First-principles data

HSE06 predicts that Si incorporated on the Al sublattice in α-Al2O3 (lowest formation energy configuration for each q) (remark: not checked against measurements) has a ΔE^f (q = -1, E_F = E_v, hydrostatic, ΔV/V_0 = -1.5%) of 222 meV, a ΔE^f (q = -1, E_F = E_v, hydrostatic, ΔV/V_0 = +1.5%) of -225 meV, a strain-induced shift in formation energy under -2% in-plane biaxial strain on (001), q = -1, E_F = E_VBM of 499 meV, a strain-induced shift in formation energy under +2% in-plane biaxial strain on (001), q = -1, E_F = E_VBM of -760 meV, a formation energy change ΔE_form at the VBM for defect charge -1 (uniaxial stress ∥ [100], -1% strain) of 88 meV and a formation energy change ΔE_form at the VBM for defect charge -1 (uniaxial stress ∥ [100], +1% strain) of -132 meV. a collision-limit estimate on CCSD(T)//PBE0-D3(BJ) gives the gas-phase reaction YCp2(SMe) → YCp2 + SMe (remark: not checked against measurements; the program warned about an electronic state) a log10 of an upper bound on the high-pressure rate constant in s⁻¹ at 200 °C of -23.9, a log10 of an upper bound on the high-pressure rate constant in s⁻¹ at 300 °C of -16.4 and a log10 of an upper bound on the high-pressure rate constant in s⁻¹ at 400 °C of -11.2. LDA predicts that polar orthorhombic (Pca21) HfO2 with Mg on 3.12% of the cation sites and compensating vacancies on 1.56% of the O sites ((111) film with ε_xx = ε_yy = -1% in the film plane, one Hf31MgO63 SQS supercell, homogeneous reversal via space group Pbcm, O atoms traversing the cation planes) (remark: the same calculation in r2SCAN+rVV10 missed its lab check; real films switch at far lower fields) has an ideal coercive field from the steepest point of the switching energy profile, forward of 20.0 MV/cm and an intrinsic switching field from the maximum slope of the energy path, backward of 18.9 MV/cm. optB88-vdW//rev-vdW-DF2 predicts that Mo(NH)(CO)2* dissociation to MoN(CO)2* and H* on the Mo/N termination of β-Mo2N(001) (remark: the same calculation in rev-vdW-DF2 missed its lab check) has an energy barrier for the surface reaction from the adsorbed initial state of 1.01 eV. B2GP-PLYP-D3(BJ)//ωB97X-D3(BJ) predicts that the dissociation of SiHBr2I into SiHBrI and Br in the gas phase (remark: not checked against measurements) has a BDE(0 K) of 3.76 eV. HSE06 on r2SCAN geometries predicts that an O atom (of a hydroxyl; neighbours Zn at 1.98 Å (which has 4 O), Zn at 2.03 Å (4 O), In at 2.31 Å (4 O); H at 1.000 Å; 1.0 Å from the defect) at interstitial H (charge -1; as a hydroxyl; nearest metals Zn at 2.5 Å, Ga at 2.6 Å, Zn at 2.6 Å, Ga at 2.8 Å and In at 2.8 Å) in melt-quenched amorphous InGaZnO4 (quench rate 270 K/ps) (remark: such values missed their lab check; a learned potential made the glass; it may ionize in a larger cell; metals trap two of the electrons, and in HSE06 such forms are almost never as stable as charge +1) has a nuclear quadrupole coupling constant C_Q of ¹⁷O of -4.04 MHz and a η_Q of 0.83. r2SCAN+rVV10 predicts that tetragonal (P42/nmc) HfO2 with Si on 6.25% of the cation sites, with the dopants filling adjacent cation planes in turn, normal to the polar phase's b axis (stress-free, Hf30Si2O64 cell) (remark: not checked against measurements) has a direction-averaged optical permittivity of 4.68. B3LYP-D4/C-PCM with no outer waters predicts that the water-solvated [Al(C6H4O2)(OH)(H2O)3] complex (octahedral, singlet, ligand bound by 2 phenolic O; ligand, in any protonation state: catecholate) has a length of the O–H bond to the most positive H atom of 0.971 Å, a ZPE of 461.9 kJ/mol and an aluminum coordination number (CN) of 6. PBEsol on r2SCAN+rVV10 geometries gives Mg/W co-substituted anatase TiO2 with 1 Mg and 1 W on the Ti sublattice per 8 f.u. (minimum-energy configuration among those examined, no residual stress, sp. gr. P-42m, anatase parent-cell axes (a ≤ b)) (remark: not checked against measurements) an a-axis Born effective charge averaged over the Ti atoms of 6.60 e, an average Ti Born charge Z* parallel to b of 6.60 e, a Born effective charge along c averaged over all Ti ions of 5.43 e, an a-axis Born effective charge averaged over the Mg atoms of 2.64 e, an average Mg Born charge Z* parallel to b of 2.64 e and a Born effective charge along c averaged over all Mg ions of 2.41 e. r2SCAN predicts that antipolar orthorhombic (Pbca) ZrO2 with Sr on 6.25% of the cation sites and compensating vacancies on 3.12% of the O sites (stress-free, one quasi-random Zr30Sr2O62 cell) (remark: not checked against measurements) has an energy relative to the polar orthorhombic Pca2_1 phase of -19.9 meV per formula unit. PBE0-D3(BJ) on r2SCAN+rVV10 geometries predicts that the reaction Si-O + HF → Si-F + H-O of one molecule with one Si-O bond in fluorosilicate glass (SiOF) with 7% F (modelled as Si36F8O68) (at one 1.62 Å bond picked as typical, with the attacked Si bonded to 4 O, and the leaving O to 2 Si at an angle of 150° to the bond) (remark: the same calculation in r2SCAN+rVV10 missed its lab check on reaction energies; the glass is a bond-switching model) has a reaction energy relative to the gas-phase molecule and the pristine glass (negative = exothermic) of 0.02 eV. r2SCAN predicts that Se incorporated on the Ge sublattice in tetragonal GeSi3 (P-4m2, #115) (alloy with an ordered atomic arrangement) (remark: may be far off, from a poor partition) has a net atomic charge of Se from Bader analysis, defect charge state +2 of -1.00 e, a net atomic charge of Se from Bader analysis, defect charge state +1 of -0.87 e and a net atomic charge of Se from Bader analysis, defect charge state 0 of -0.79 e. HISS predicts that amorphous indium zinc oxide (2:1 In:Zn) with one O replaced by Cl (O site, host d(O–In) = 2.11, 2.14, 2.16 Å and d(O–Zn) = 2.39 Å, E_F = E_CBM, μ = ½E(Cl2) and ½E(O2)) (remark: a learned potential made the glass; not checked against measurements; one site in one model) has a formation energy of the defect in the +1 charge state of 1.58 eV. ωB97M-V//ωB97X-D3(BJ) predicts that the electron-attachment-induced fragmentation of vapor-phase WHCl5 into WHCl4⁻ and neutral Cl (remark: not checked against measurements; far from the other functionals) has a thermodynamic threshold energy at 0 K of -1.18 eV. rev-vdW-DF2 gives CHCHCHCHCH* dissociation to CHCHCHCH* and CH* on the silicon-terminated hexagonal MoSi2(10-11) surface (remark: not checked against measurements) a reaction energy at infinite separation of the adsorbed species of -0.07 eV. r2SCAN gives C on Si's site next to F on O's site in α-quartz SiO2 (P3221) (charge -1, atom: C with 3 O at 1.41 to 1.46 Å and 1 Si at 2.15 Å, part of the defect) a net Bader charge on C in the ground state of 1.15 e. ωB97M-V//ωB97X-D3(BJ) predicts that the gas-phase dissociation FeCp(NH2)⁺ → Fe(NH2)⁺ + Cp (remark: not checked against measurements; a structure keeps a stray imaginary mode) has a dissociation energy D_0 of 3.27 eV. ωB97M-V/SMD//B3LYP-D4 with no outer waters predicts that [Mn(NH3)5(H2O)]²⁺ in aqueous solution (spin-5/2 octahedral complex) has an IAO net charge q(Mn) of 1.41 e, an IAO group charge q(NH₃), mean per ammine ligand of 0.10 e, an intrinsic atomic orbital (IAO) charge of the aqua ligand of 0.06 e, a net atomic charge of the most positive H from IAO population analysis of 0.425 e and a N_α − N_β on Mn of 4.80. DD-PBE0 on HSE06 geometries predicts that the vacancy–vacancy complex (V_C–V_C) in 4H-SiC (4H polytype, charge -1, spin 1/2, on the quasi-cubic site of C and the quasi-cubic site of C, about C1 symmetry, nucleus: Si with 3 C at 1.88 to 1.89 Å, with the most spin) (remark: the isotropic part lacks core polarization) has an isotropic ²⁹Si hyperfine parameter A_iso of -389 MHz and a b(²⁹Si) (A∥ = a + 2b) of -43.7 MHz. r2SCAN+rVV10//rev-vdW-DF2 predicts that H atom transfer from adsorbed Ti(CH3)Cl3 to the Si-terminated C54-TiSi2(111) surface, leaving Ti(CH2)Cl3* (remark: the same calculation in rev-vdW-DF2 missed its lab check) has an energy barrier for the surface reaction from the adsorbed initial state of 0.96 eV and a saddle-point energy with respect to the gaseous reactant of -0.12 eV. PBEsol predicts that wurtzite AlN with Ca on 8.33% of the cation sites and Ti on 8.33% of the cation sites ((0001) film at 0% biaxial strain, one quasi-random Al40Ca4Ti4N48 cell) (remark: not checked against measurements) has a unit-cell parameter a of 3.187 Å and a lattice constant c of 5.020 Å. RPBE//rev-vdW-DF2 predicts that splitting of chemisorbed CH2CC into adsorbed CHCC and a hydrogen adatom on Al-terminated θ-CuAl2(001) (remark: the surface itself rearranges) has an energy barrier for the surface reaction from the adsorbed initial state of 1.52 eV. r2SCAN+rVV10 gives one Ru atom on free-standing monolayer h-BN with a Stone-Wales defect (at the transition state for passing through) (remark: the atom heals the defect) a ΔE_def(sheet) of 6.70 eV. transition-state theory on HSE06-D3(BJ)//r2SCAN+rVV10 gives the reaction O-H* + MoOCl4 → O-MoCl4(OH)* on amorphous MoO3 with an OH density of 4.1 nm⁻², as a model of native Mo oxide (surface cell area 1.46 nm², p = 10 Pa) (remark: r2SCAN+rVV10 missed its lab check on sticking probabilities; an upper limit; from a constrained structure, not a true saddle; one patch of a glass that a learned potential made; the product can fall back, so it assumes a further step that takes 1 s; with estimated vibrations) a log10 of the site-normalised net rate (s⁻¹) at 150 °C, parallel reactions not considered of -15.2, a log10 of the site-normalised net rate (s⁻¹) at 250 °C, parallel reactions not considered of -14.9, a log10 of the site-normalised net rate (s⁻¹) at 350 °C, parallel reactions not considered of -14.7 and a log10 of the site-normalised net rate (s⁻¹) at 450 °C, parallel reactions not considered of -14.6.